At the HSE06+D4 level, Cu₃PS₂Se₂ (C2, No. 5) shows a computed minimum vertical band gap of 1.510 eV. According to HSE06@PBE, defect chalcopyrite CdGa₂Se₄ has a computed minimum vertical band gap of 2.276 eV. Measurements on it find a smallest direct gap of 2.32 eV (thiogallate, 300 K, allowed transition, optical). According to GLLB-SC, Sb₂Se₃ (Pnma, No. 62) (under uniaxial strain of -0.75% in the [010] direction) has a computed minimum vertical band gap of 1.502 eV. When unstrained Sb2Se3 (orthorhombic, Pnma) is measured, the smallest direct gap is 1.17 eV (298 K). According to GGA-PBE, a 2D slab of S₃Sb₂ has a computed minimum vertical band gap of 1.490 eV. According to HSE06@PBE, ordered GeSe₀.₅Te₀.₅ (R3̄m, No. 166) has a computed minimum vertical band gap of 0.625 eV. According to HSE, ordered In₀.₂₅Ga₀.₇₅Te (P3m1, No. 156) (in the InGa₃Se₄ lattice) (remark: doubtful: the step to a band edge, which was taken from another method's bands, may not hold here) has a computed minimum vertical band gap of 2.165 eV. At the HSE06@PBE level, a 2D slab of ordered InSe₀.₅S₀.₅ shows a computed minimum vertical band gap of 2.286 eV. According to GGA-PBE, Nb₂O₅ (Cm, No. 8) has a computed minimum vertical band gap of 2.634 eV. As measured, Nb2O5 (orthorhombic, Pbam) has a band gap of 3.5 eV. According to HSE06@PBE, MoSTe (R3m, No. 160) (at p = 1 GPa) has a computed minimum vertical band gap of 2.022 eV. At the HSE level, a 2D slab of MoO₂ shows a computed minimum vertical band gap of 2.676 eV. According to GGA-PBE, a sheet of SnPtSe4 (+1.5% biaxial strain in its plane) has a computed minimum vertical band gap of 1.256 eV. At the revPBE level, perovskite-type NbO₃Rb (Amm2, No. 38) shows a computed minimum vertical band gap of 3.052 eV.